H2 adsorption on AlN(0001) covered by NH2 on 0.75 and NH3 on 0.25 of the top Al atoms, non-dissociative adsorption, θ = 1.00 nm⁻² by ωB97M-V//r2SCAN+rVV10 (remark: not checked against measurements; the slab has an unscreened polarization field) => adsorption energy, defined as E(adsorbate/surface) − E(surface) − E(free adsorbate) -0.06 eV
amorphous Si3N4 with 4.3 NH2 and 4.3 NH per nm², MoOF4 adsorbed on a full inhibitor layer of acetic acid (bound by AcOH + NH2* → C2H3O2* + NH3; 4.3 per nm²), 1.16 nm² cell by transition-state theory on optB88-vdW//r2SCAN+rVV10 (remark: not checked against measurements; one patch of a glass that a learned potential made; the slab has a lower form; with estimated vibrations) => Arrhenius activation energy for molecular desorption (400 °C) 1.19 eV, log10(k_des/s⁻¹) for molecular desorption at 250 °C 4.4, log10(k_des/s⁻¹) for molecular desorption at 400 °C 7.0, log10(k_des/s⁻¹) for molecular desorption at 550 °C 8.6
free-standing graphene with a divacancy, in a periodic sheet of 70 atoms by r2SCAN+rVV10 => work function 4.47 eV
zinc blende GeSi [F-43m, #216], W at the Si position (WSi) by HSE06 (remark: spin-orbit coupling matters here, and is left out; less sure for a partly filled d or f shell; a charge may not be stable) => trap level Et − Ev (0/-) 1.06 eV, trap depth Ec − Et (0/-) 0.03 eV
CH3CH(CH2)NC(CH3)O* on Co(0001) by rev-vdW-DF2 (remark: this method missed its lab check) => formation energy relative to CH4(g), NH3(g), H2O(g) and H2(g) 3.77 eV
Langmuir–Hinshelwood step cyclo[CH2CHCHCHCH2CHCHCH](a) + O(a) → cyclo[CCHCH2CHCHCHCH2CH](a) + OH(a) over Rh(111) by optB88-vdW//rev-vdW-DF2 (remark: the same calculation in rev-vdW-DF2 missed its lab check) => activation energy Ea (reference: reactants adsorbed separately) 1.61 eV
tetragonal (P42/nmc) HfO2 with Zr on 50% of the cation sites, the dopants occupying adjacent cation planes in turn, normal to the b axis of the polar phase, Hf16Zr16O64 periodic cell, no epitaxial constraint, relaxed lattice by r2SCAN+rVV10 => shortest pseudocubic lattice parameter 5.064 angstrom, bpc (apc ≤ bpc ≤ cpc) 5.064 angstrom, longest pseudocubic axis 5.188 angstrom
Cl at the fcc Cu Σ17(410)[001] symmetric tilt grain boundary, one solute per 0.79 nm² of GB, occupying the Cu site that is most compressed by r2SCAN (remark: this method missed its lab check) => segregation energy relative to a substitutional site in bulk Cu (negative = favorable segregation) -0.50 eV